First-principles data

r2SCAN predicts that a vacancy on the O sublattice in alpha-Al2O3 (space group R-3c) (lowest-energy configuration for each charge state) (remark: not checked against measurements) has an algebraically smallest eigenvalue of P_ij, the elastic dipole tensor, in the 0 charge state (positive if the crystal expands) of -3.5 eV, an intermediate principal elastic dipole component, charge 0 (sign convention: positive = expansive) of -1.0 eV and a maximum eigenvalue of the elastic dipole tensor P_ij for q = 0 (positive = expansive) of -0.4 eV. DD-r²SCAN gives a substitutional Fe impurity at the Si site in 3C-SiC (space group F-43m) (lowest-energy configuration for each charge state) (remark: the spin is unsure; not checked against measurements) a lowest principal elastic dipole moment at charge +1 and E_F = E_v (positive sign: defect expands the lattice) of -0.2 eV, a median eigenvalue of P_ij for q = +1 and E_F = E_v (positive = lattice expansion) of -0.2 eV and an elastic dipole tensor, max. principal value (q = +1, E_F at VBM, > 0 for expansion) of 1.8 eV. HSEsol predicts that Cr on Ga's site in wurtzite GaN (space group P63mc) (in its lowest form at each charge) (remark: not checked against measurements) has a lowest principal elastic dipole moment at charge -1 and E_F = E_v (positive sign: defect expands the lattice) of 4.7 eV, a median eigenvalue of P_ij for q = -1 and E_F = E_v (positive = lattice expansion) of 5.5 eV and an elastic dipole tensor, max. principal value (q = -1, E_F at VBM, > 0 for expansion) of 5.5 eV. r2SCAN predicts that a substitutional Si impurity at the N site in AlN (lowest-energy configuration for each charge state) (remark: not checked against measurements) has an algebraically smallest eigenvalue of P_ij, the elastic dipole tensor, in the 0 charge state (positive if the crystal expands) of 19.8 eV, an intermediate principal elastic dipole component, charge 0 (sign convention: positive = expansive) of 25.1 eV and a maximum eigenvalue of the elastic dipole tensor P_ij for q = 0 (positive = expansive) of 26.5 eV. r2SCAN predicts that Rh on Hf's site in monoclinic HfO2 (space group P21/c) (in its lowest form at each charge) (remark: not checked against measurements) has a lowest principal elastic dipole moment at charge -1 and E_F = E_v (positive sign: defect expands the lattice) of -7.3 eV, a median eigenvalue of P_ij for q = -1 and E_F = E_v (positive = lattice expansion) of 0.7 eV and an elastic dipole tensor, max. principal value (q = -1, E_F at VBM, > 0 for expansion) of 5.9 eV. r2SCAN gives H at an interstitial site in HfZrO4 (space group Pc) (alloy with ordered site occupancies, in the most stable geometry found along its diffusion pathway) (remark: a rival form or path lies close; not checked against measurements) a lowest principal elastic dipole moment at charge -1 and E_F = E_v (positive sign: defect expands the lattice) of -2.0 eV, a median eigenvalue of P_ij for q = -1 and E_F = E_v (positive = lattice expansion) of 5.9 eV and an elastic dipole tensor, max. principal value (q = -1, E_F at VBM, > 0 for expansion) of 9.1 eV. r2SCAN predicts that an oxygen divacancy in MgO (lowest-energy configuration for each charge state) (remark: the pair may not be bound; a doubtful electronic state; not checked against measurements) has a lowest principal elastic dipole moment at charge +2 and E_F = E_v (positive sign: defect expands the lattice) of 6.9 eV, a median eigenvalue of P_ij for q = +2 and E_F = E_v (positive = lattice expansion) of 7.4 eV and an elastic dipole tensor, max. principal value (q = +2, E_F at VBM, > 0 for expansion) of 7.9 eV. DD-r²SCAN predicts that the complex formed by H at an interstitial site and a vacancy on the P sublattice in GaP (lowest-energy configuration for each charge state) (remark: not checked against measurements) has an algebraically smallest eigenvalue of P_ij, the elastic dipole tensor, in the 0 charge state (positive if the crystal expands) of -13.1 eV, an intermediate principal elastic dipole component, charge 0 (sign convention: positive = expansive) of -9.9 eV and a maximum eigenvalue of the elastic dipole tensor P_ij for q = 0 (positive = expansive) of 2.5 eV. DD-r²SCAN gives a substitutional Cu impurity at the Al site in rhombohedral perovskite LaAlO3 (lowest-energy configuration for each charge state) (remark: rough, as the host's stress is far from linear; not checked against measurements) a lowest principal elastic dipole moment at charge -2 and E_F = E_v (positive sign: defect expands the lattice) of 17.6 eV, a median eigenvalue of P_ij for q = -2 and E_F = E_v (positive = lattice expansion) of 19.8 eV and an elastic dipole tensor, max. principal value (q = -2, E_F at VBM, > 0 for expansion) of 19.8 eV. r2SCAN predicts that a single vacancy in Ge (lowest-energy configuration for each charge state) (remark: the spin is unsure) has an algebraically smallest eigenvalue of P_ij, the elastic dipole tensor, in the 0 charge state (positive if the crystal expands) of -13.2 eV, an intermediate principal elastic dipole component, charge 0 (sign convention: positive = expansive) of -13.2 eV and a maximum eigenvalue of the elastic dipole tensor P_ij for q = 0 (positive = expansive) of -0.1 eV. HSE06 predicts that the complex formed by a substitutional N impurity at the O site and a substitutional Li impurity at the Zn site in InGaZnO4 (space group P2/m) (ordered cations, ground-state configuration in each charge state) (remark: the pair may not be bound; not checked against measurements) has a lowest principal elastic dipole moment at charge -2 and E_F = E_v (positive sign: defect expands the lattice) of -6.5 eV, a median eigenvalue of P_ij for q = -2 and E_F = E_v (positive = lattice expansion) of 0.6 eV and an elastic dipole tensor, max. principal value (q = -2, E_F at VBM, > 0 for expansion) of 4.5 eV. r2SCAN predicts that In on Si's site next to interstitial Si in diamond cubic Si (space group Fd-3m) (in its lowest form at each charge) has an algebraically smallest eigenvalue of P_ij, the elastic dipole tensor, in the 0 charge state (positive if the crystal expands) of 9.5 eV, an intermediate principal elastic dipole component, charge 0 (sign convention: positive = expansive) of 9.9 eV and a maximum eigenvalue of the elastic dipole tensor P_ij for q = 0 (positive = expansive) of 16.8 eV. DD-r²SCAN gives the Ga self-interstitial in β-Ga2O3 (lowest-energy configuration for each charge state) (remark: not checked against measurements) a lowest principal elastic dipole moment at charge +3 and E_F = E_v (positive sign: defect expands the lattice) of 13.9 eV, a median eigenvalue of P_ij for q = +3 and E_F = E_v (positive = lattice expansion) of 17.7 eV and an elastic dipole tensor, max. principal value (q = +3, E_F at VBM, > 0 for expansion) of 28.0 eV. r2SCAN gives Ge on Zr's site next to a vacancy of O in monoclinic ZrO2 (space group P21/c) (in its lowest form at each charge) (remark: the supercell may bias an open shell's anisotropy; not checked against measurements) a lowest principal elastic dipole moment at charge -1 and E_F = E_v (positive sign: defect expands the lattice) of 0.9 eV, a median eigenvalue of P_ij for q = -1 and E_F = E_v (positive = lattice expansion) of 3.6 eV and an elastic dipole tensor, max. principal value (q = -1, E_F at VBM, > 0 for expansion) of 8.3 eV. HSE06 predicts that P on Si's site in HfSiO4 (space group I41/amd) (in its lowest form at each charge) (remark: not checked against measurements) has a lowest principal elastic dipole moment at charge +1 and E_F = E_v (positive sign: defect expands the lattice) of -5.7 eV, a median eigenvalue of P_ij for q = +1 and E_F = E_v (positive = lattice expansion) of -1.5 eV and an elastic dipole tensor, max. principal value (q = +1, E_F at VBM, > 0 for expansion) of -1.5 eV. r2SCAN predicts that C on N's site next to a vacancy of N in BN (space group F-43m) (in its lowest form at each charge) (remark: not checked against measurements) has a lowest principal elastic dipole moment at charge +1 and E_F = E_v (positive sign: defect expands the lattice) of 6.1 eV, a median eigenvalue of P_ij for q = +1 and E_F = E_v (positive = lattice expansion) of 8.9 eV and an elastic dipole tensor, max. principal value (q = +1, E_F at VBM, > 0 for expansion) of 11.4 eV. HSE06 gives P at an interstitial site in GaAs (at the global minimum of its migration energy profile) (remark: a rival form or path lies close; the same calculation in r2SCAN missed its lab check) a lowest principal elastic dipole moment at charge +1 and E_F = E_v (positive sign: defect expands the lattice) of 6.2 eV, a median eigenvalue of P_ij for q = +1 and E_F = E_v (positive = lattice expansion) of 9.2 eV and an elastic dipole tensor, max. principal value (q = +1, E_F at VBM, > 0 for expansion) of 19.3 eV. DD-r²SCAN gives the complex formed by H at an interstitial site and H at an interstitial site in α-quartz GeO2 (lowest-energy configuration for each charge state) (remark: the pair may not be bound; not checked against measurements) a lowest principal elastic dipole moment at charge +2 and E_F = E_v (positive sign: defect expands the lattice) of -2.8 eV, a median eigenvalue of P_ij for q = +2 and E_F = E_v (positive = lattice expansion) of -0.8 eV and an elastic dipole tensor, max. principal value (q = +2, E_F at VBM, > 0 for expansion) of 3.3 eV.